When ZnMe2 adsorbed on bare Rh(111) (coverage 1.01 per nm², reacted: split into ZnCH3 (on Rh) and CH3 (on Rh), 1 Zn-C bond opened) is calculated with vdW-DF2, the closest bonding distance of adsorbate C to surface Rh is 2.13 Å.